{"formula": "sudburyite (palladium antimonide)", "sg": "P6₃/mmc", "case": "cell and coordinates from the r²SCAN meta-GGA", "xc": "r2SCAN + SOC + Boltzmann transport with a constant mean free path", "remark": "the same calculation in r2SCAN missed its lab check", "1/(e·abs(mean R_H)) at 295 K [×10²² cm⁻³]": 6.95, "Hall mobility μ_H at 295 K per nanometer of mean free path [cm2/V·s]": 0.851}